| Crystal | System | Functional | Remark | Energy of the molecule beside the bond before it reacts (relative to the free gas and the empty glass) [eV] |
|---|---|---|---|---|
| hydrogen-free a-SiOC containing 9 at.% carbon (Si42C10O64 cell) | reaction Si-C + HF → Si-F + H-C of one molecule with one Si-C bond, at one 1.89 Å bond picked as typical, with the attacked Si bonded to 2 O and 2 C, and the leaving C to 4 Si at angles of 84°, 103° and 112° to the bond | r2SCAN on r2SCAN+rVV10 geometries | not checked against measurements; the glass is a bond-switching model | 0.25 |